DFT results

monoclinic ZrO₂, complex of H in an interstitial position and Ta on the Zr site, charge +1, spin 1/2, about C1 symmetry, nucleus: Ta with 7 O at 2.06 to 2.20 Å and 1 H at 2.36 Å, part of the defect and with the most spin
functional: HSE06
remark: transition-metal guests' couplings missed their lab check; this charge is never the stable one; the orbital term is left out, and may be large; the isotropic part lacks core polarization; in a test radical the isotropic part was over 25% off the all-electron value
axial ¹⁸¹Ta hyperfine coupling b (A∥ = a + 2b): -66.4 MHz